N segregated at the fcc Ir Σ5 (210)[001] symmetric tilt GB, solute coverage of 1.21 nm⁻²
functional: RPBE
remark: the same calculation in r2SCAN missed its lab check
lowest segregation energy E_seg,min with respect to the most stable solute site in bulk Ir (negative if bound): -1.12 eV